hexagonal ZrBr₃ (P6₃/mcm)
functional: r²SCAN+rVV10 shifted to the HSE06 gap
refractive index at 589 nm (across c): 2.09
refractive index at 589 nm (along c): 0.27

orthorhombic Y₂Pt₃P (Fmmm)
functional: r²SCAN
plasma frequency: 2.22 eV
rms Fermi velocity: 3.78 ×10⁵ m/s
resistivity times mean free path: 40.3 ×10⁻¹⁶ Ω m²
lowest plasma frequency: 1.79 eV
highest plasma frequency: 2.56 eV
resistivity times mean free path along best axis: 30.4 ×10⁻¹⁶ Ω m²

tetragonal BaFeIrP₂ (I-4m2), recoil-free γ-ray resonance absorption by iridium-193
functional: r²SCAN
isomer shift against Ir metal (Ir): 0.05 mm/s

rhombohedral Ba₄Pt₂I (R-3m)
functional: r²SCAN+rVV10
absorption of a small sphere in water (400 to 700 nm): 20 μm²/μm³
absorption of a small sphere in water (700 to 1350 nm): 13 μm²/μm³

CoF2 (Pa-3)
functional: r²SCAN+U
distance to the next valence band of its spin: 0.00 eV

tetragonal Ti₂CuSn (P4/mmm)
functional: r²SCAN
nearest neighbours (Cu–Sn): 2.82 Å
nearest neighbours (Ti–Ti): 2.82 Å

VO (Pmmn)
functional: r²SCAN+U shifted to the HSE06 gap
refractive index at 589 nm (along a): 2.31
refractive index at 589 nm (along b): 2.39
refractive index at 589 nm (along c): 2.43

tetragonal YRhPdGe₂ (I-4m2)
functional: r²SCAN
remark: metallic, and in good metals electrons carry most of the heat
electronic thermal conductivity by Wiedemann Franz at 300 K: 22 W/(m K)
bulk over shear modulus: 2.87
longitudinal sound speed: 4.84 km/s
transverse sound speed: 2.36 km/s
mean sound speed: 2.65 km/s
Debye temperature: 303 K
minimum lattice thermal conductivity: 0.78 W/(m K)

monoclinic KTaCl₆ (C2/c)
functional: r²SCAN+rVV10
mean electron mass: 2.60 m_e

trigonal AgNb(AsO₄)₂ (P-3m1)
functional: r²SCAN
nearest neighbours (As–O): 1.63 Å
nearest neighbours (Nb–O): 1.96 Å
nearest neighbours (Ag–O): 2.64 Å

cubic TbGa₃ (Pm-3m)
functional: r²SCAN
interband ε2 (3 eV): 14
interband ε2 (5 eV): 5.7

tetragonal Sc₄Mg (I4/m)
functional: r²SCAN
width of hyperbolic range: 0.00 eV
mean interband ε2 from 800 to 2500 nm: 35

rhombohedral CaZr(SO₄)₃ (R3c)
functional: r²SCAN
mean Bader basin volume (Ca): 12.1 Å³
mean Bader basin volume (Zr): 10.3 Å³
mean Bader basin volume (S): 3.5 Å³
mean Bader basin volume (O): 17.1 Å³

monoclinic Rb₃BiCl₆ (P2₁/c)
functional: r²SCAN shifted to the HSE06 gap + spin-orbit coupling
onset of direct absorption at 1 per μm: 3.98 eV
calculated onset above band gap: 0.04 eV
onset of direct absorption at 10 per μm: 3.98 eV
direct absorption at 589 nm: 0.00 per μm
efficiency of an ideal solar cell 0.5 μm thick by direct absorption: 0.0 %

tetragonal Y₂Cu₃Ga₄Al (P-4m2)
functional: r²SCAN
mean interband ε2 from 800 to 2500 nm: 26

cubic Ba₂AlSbO₆ (Fm-3m)
functional: r²SCAN
gap slope with pressure: 67.0 meV/GPa
calculated gap slope with log volume: -11.1 eV
calculated least direct gap slope with log volume: -11.1 eV
hydrostatic bulk modulus: 166 GPa